| Compound | Space group | Method | Result |
|---|---|---|---|
| hexagonal Mg1 Mn6 Sn6 | No. 191 | r2SCAN | atomic volume 19 Å³ per atom |
| Sr2MgCu | Amm2 | r2SCAN | CIELAB lightness L* 87; colour parameter a* -4; yellowness (b*) 8; C*_ab 9 |
| rhombohedral As3 Si1 Te4 Y8 | No. 166 | r2SCAN+rVV10 | reflectivity for light of wavelength 450 nm 32 %; reflectivity for light of wavelength 550 nm 29 %; reflectivity for light of wavelength 633 nm 30 %; reflectivity for light of wavelength 650 nm 30 % |
| triclinic Br2 O3 Sb2 Zn1 | No. 2 | r2SCAN+rVV10 | energy above hull (E_hull) 0.0 meV per atom; cohesive energy per atom 3.66 eV/atom; density ρ 5.07 g cm⁻³; energy of formation including the spin-orbit interaction -1.305 eV/atom |
| trigonal Am1 O6 Sb1 Ti1 | No. 149 | r2SCAN | ΔH_f -2.7 eV/atom |
| tetragonal Al4 Ir5 Zr1 | No. 123 | r2SCAN | elastic tensor component C11 423 GPa; elastic tensor component C12 135 GPa; elastic tensor component C13 163 GPa; elastic tensor component C33 418 GPa; elastic tensor component C44 123 GPa; elastic tensor component C66 117 GPa |
| Sc8P3Te4Se | R-3m | r2SCAN | principal component of the electric field gradient at the phosphorus site 0.16 ×10²¹ V/m²; asymmetry parameter of the electric field gradient at P 0.69; principal component of the electric field gradient at the selenium site -1.72 ×10²¹ V/m²; asymmetry parameter of the electric field gradient at Se 0.00 |
| tetragonal Ba1 Ca1 Si1 | No. 129 | r2SCAN | principal component of the electric field gradient at the barium site 3.34 ×10²¹ V/m²; asymmetry parameter of the electric field gradient at Ba 0.00; Ba quadrupolar coupling constant C_Q (absolute value) 19.0 MHz; max. NQR freq. (Ba) 9.52 MHz; principal component of the electric field gradient at the calcium site 0.79 ×10²¹ V/m²; asymmetry parameter of the electric field gradient at Ca 0.00 |
| Mn2Ni4GaAl | P4/mmm | r2SCAN | site-projected magnetic moment of Ni 0.63 Bohr magnetons; site-projected magnetic moment of Ga -0.03 Bohr magnetons; site-projected magnetic moment of Al -0.05 Bohr magnetons |
| hexagonal Au2 Ni1 Sc3 Zn3 | No. 189 | r2SCAN | atomic volume 17 Å³ per atom |
| orthorhombic Si1 Sr1 | No. 62 | r2SCAN | elastic tensor component C11 90.3 GPa; elastic tensor component C12 25.8 GPa; elastic tensor component C13 26.0 GPa; elastic tensor component C22 110 GPa; elastic tensor component C23 21.3 GPa; elastic tensor component C33 84.0 GPa |
| rhombohedral Cl1 H1 Ni1 O1 | No. 160 | r2SCAN+U+rVV10 shifted to the HSE06 gap | lowest photon energy with direct absorption coefficient α_dir ≥ 1 μm⁻¹ 4.92 eV; computed absorption onset relative to the band gap 0.44 eV; lowest photon energy with direct absorption coefficient α_dir ≥ 10 μm⁻¹ 5.45 eV; direct optical absorption coefficient α at λ = 589 nm 0.00 per μm; ideal solar cell efficiency for a 0.5 μm thick absorber with direct absorption only 0.0 % |
| orthorhombic Cs1 Li1 Se3 Th1 | No. 63 | r2SCAN+rVV10 shifted to the HSE06 gap | static refractive index n(0) 2.27; optical permittivity ε_opt 5.14; n(589 nm) 2.41; Δn(λ → ∞) 0.166; birefringence at a wavelength of 589 nm 0.218; Abbe number (ν_d) 12 |
| tetragonal Gd1 Ge1 Ti1 | No. 129 | r2SCAN | Gd-5d N(E_F) per eV per Gd atom 0.27; Gd-4f N(E_F) per eV per Gd atom 0.009; Ti-3d N(E_F) per eV per Ti atom 0.62; Ge-4s N(E_F) per eV per Ge atom 0.003; Ge-4p N(E_F) per eV per Ge atom 0.054 |
| Cu2Ti3P6TeO24 | R3 | r2SCAN | m_e* along c 47 m₀ |
| CaPtZn4 | F-43m | HSE06 | computed minimum direct band gap 1.25 eV; computed electronic band gap E_g with SOC included 0.21 eV; computed lowest direct bandgap including spin-orbit interaction 1.24 eV |
| monoclinic La2 Pa1 S6 Tl2 | No. 12 | r2SCAN+rVV10 | effective valence band density of states (300 K) 7.1e+20 per cm³; splitting between the top valence band and the next same-spin band 1.75 eV; depth of the opposite-spin valence-band top below the VBM 1.70 eV |
| tetragonal H5 Mn1 Rb3 | No. 140 | r2SCAN | computed minimum direct band gap 2.82 eV |
| Y3Ru2Ge | P4/mmm | r2SCAN | ε″ (interband, 0.5 eV) 14; ε″ (interband, 0.75 eV) 26; ε″ (interband, 1 eV) 49; ε″ (interband, 1.25 eV) 39; ε″ (interband, 1.5 eV) 24; ε″ (interband, 2 eV) 16 |
| orthorhombic Co3 Ni1 Y4 | No. 25 | r2SCAN | maximum ρλ over the transport axes 69.9 ×10⁻¹⁶ Ω m² |
| tetragonal Cr1 Nb6 V1 | No. 139 | r2SCAN | Cr quadrupolar coupling constant C_Q (absolute value) 0.596 MHz; max. NQR freq. (Cr) 0.298 MHz |
| C9H6N2O2S | P-1 | r2SCAN+rVV10 | principal component of the electric field gradient at the sulfur site -18.9 ×10²¹ V/m²; asymmetry parameter of the electric field gradient at S 0.95; S quadrupolar coupling constant C_Q (absolute value) 31.7 MHz; max. NQR freq. (S) 18.1 MHz |
| orthorhombic Al2 Ge2 Zr1 | No. 63 | r2SCAN | reflectivity for light of wavelength 450 nm 63 %; reflectivity for light of wavelength 550 nm 61 %; reflectivity for light of wavelength 633 nm 60 %; reflectivity for light of wavelength 650 nm 59 % |
| tetragonal In5 Ir1 Sr1 | No. 123 | r2SCAN | bare conduction-electron plasma energy E_p 4.83 eV; lowest principal unscreened plasma frequency 4.53 eV; lowest plasmon frequency 11.76 eV; localised surface plasmon Q factor (−ε_1/ε_2) for 633 nm light 0.32; solar absorptance at zero transmittance 36 %; visible transmittance T_vis at a film thickness of 10 nm 21 % |
| monoclinic Ge1 Mn1 O1 Te1 | No. 11 | r2SCAN | density ρ 5.88 g cm⁻³ |
| tetragonal Cu1 Ir1 Mg2 | No. 123 | r2SCAN | ε″ (interband, 3 eV) 11; ε″ (interband, 5 eV) 5.5 |
| hexagonal Al3 Ca2 Ir1 | No. 194 | r2SCAN | principal component of the electric field gradient at the calcium site 2.64 ×10²¹ V/m²; asymmetry parameter of the electric field gradient at Ca 0.00; Ca quadrupolar coupling constant C_Q (absolute value) 2.60 MHz; max. NQR freq. (Ca) 0.558 MHz; principal component of the electric field gradient at the aluminum site -2.48 ×10²¹ V/m²; asymmetry parameter of the electric field gradient at Al 0.42 |
| La2Ni4BiAs3 | P-4m2 | r2SCAN | reflectivity for light of wavelength 450 nm 40 %; reflectivity for light of wavelength 550 nm 48 %; reflectivity for light of wavelength 633 nm 47 %; reflectivity for light of wavelength 650 nm 46 % |
| monoclinic Na₃Au(S₂O₃)₂·2H₂O | No. 14 | r2SCAN | mean atoms-in-molecules (AIM) charge on Na 0.90 e; mean atoms-in-molecules (AIM) charge on Au 0.12 e; mean atoms-in-molecules (AIM) charge on H 0.60 e; mean atoms-in-molecules (AIM) charge on S 1.45 e; mean atoms-in-molecules (AIM) charge on O -1.38 e |
| tetragonal Ni1 Rh2 W1 | No. 139 | r2SCAN | per-atom electron population of the occupied W(5d) states 4.8; occupied W 5d band center relative to the Fermi level -3.35 eV; per-atom electron population of the occupied Ni(3d) states 8.8; occupied Ni 3d band center relative to the Fermi level -1.79 eV; per-atom electron population of the occupied Rh(4d) states 8.2; occupied Rh 4d band center relative to the Fermi level -3.25 eV |
| orthorhombic Au4 Gd3 Y1 | No. 25 | r2SCAN | principal component of the electric field gradient at the yttrium site -1.02 ×10²¹ V/m²; asymmetry parameter of the electric field gradient at Y 0.80 |
| rhombohedral Ca1 Ga2 P2 | No. 166 | r2SCAN | Pugh's ratio B/G 1.36; longitudinal elastic wave velocity (v_l) 6.07 km s⁻¹; transverse sound velocity 3.70 km s⁻¹; average speed of sound 4.09 km s⁻¹; Debye temperature (Θ_D) 442 K; minimum lattice thermal conductivity κ_min 0.99 W m⁻¹ K⁻¹ |